Simulation summary

- aluminum (Fm-3m), [111] tensile deformation with full transverse and shear relaxation: r²SCAN minimum acoustic wave modulus ρv_min² (12.5% strain in tension) 13.8 GPa, minimum acoustic wave modulus ρv_min² (15% strain in tension) 9.8 GPa
- rhodium (Fm-3m), uniaxial strain ε<sub>zz</sub>, z ⊥ (111), ε<sub>xx</sub> = ε<sub>yy</sub> = ε<sub>xy</sub> = 0: r²SCAN (remark: run without spin, though a magnetic state lies lower at the highest stress; past the first instability in r2SCAN) minimum acoustic wave modulus ρv_min² (12% strain in tension) 40.0 GPa, minimum acoustic wave modulus ρv_min² (15% strain in tension) 21.6 GPa